Na6PbO5(100) (I4mm, tetragonal) (7.8 Å thin film) was studied in GGA-PBE, where its theoretical electronic band gap equals 0.2 eV.
Within GGA-PBE, Y incorporated on the La sublattice (7-fold site) in orthorhombic lanthanum dititanate (Cmc21, orthorhombic) (1 in every 8 substituted) is found to have a cell parameter a of 3.881 Å, a b lattice parameter of 25.87 Å, a length of lattice vector c of 5.635 Å, a ⟨d_NN⟩ (dopant site, 7-fold coordination) of 2.376 Å and a change in average atomic volume of -1.210 %.
Bi incorporated on the Si sublattice in stishovite (silicon(IV) oxide) (P42/mnm, tetragonal) (1 in every 8 substituted) was studied in GGA-PBE, where its substitution energy E_sub equals 9.1 eV.
In substituting for Ti in ThTi2O6 (C2/c) (25% In) was studied in HSE, where its theoretical largest E_g near the Fermi energy equals 2.932 eV, its theoretical HOMO-LUMO gap equals 1.588 eV, its net spin magnetic moment per cell equals 1 μ_B and its largest on-site spin moment equals 0.454 μ_B.
Within GGA-PBE, CdPb (P-6m2, hexagonal) is found to have a near-Fermi-level density of states (DOS, window half-width ≈ 0.2 eV) of 0.452 states/eV per atom.
The (11-20) surface of L11 NiCu (R-3m) (7.4 Å film) was studied in GGA-PBEsol (remark: doubtful), where its net magnetization equals 0.2 μ_B/atom.
I incorporated on the Te sublattice in zirconium(IV) telluride (P-3m1, trigonal) (biaxial ε_∥ = +1% on (0001), 25% I) was studied in LDA, where its near-Fermi-level density of states (DOS, window half-width ≈ 0.4 eV) equals 0.472 states/eV per atom.
A neutral Si-on-C antisite in SiC (P63/mmc) (36-atom cell, Si-rich) was studied in GGA-PBEsol, where its E_form equals 5.4 eV.